CdPbF6 in R-3 (ε_biax = +3% in the (0001) plane) was studied in GGA-PBEsol, where its lowest optical phonon at the zone centre (negative if imaginary) equals 82.75 cm⁻¹. SrCaSb2O4Cl2 in Amm2 was studied in r²SCAN, where its hole mass (harmonic mean over directions) equals 2.411 m_e.